formula, space group, system, theory, remark, result
TiPt2Se5Te, Cm, at 1.5 GPa, rVV10, without LO-TO splitting, maximum zone-center phonon frequency (no LO-TO splitting) 292 cm^-1
trigonal Li2Ta2SeS3, #156, under uniaxial strain of -1.5% in the [1-100] direction, optB88-vdW, -, calculated lowest direct band-gap energy E_dir 1.423 eV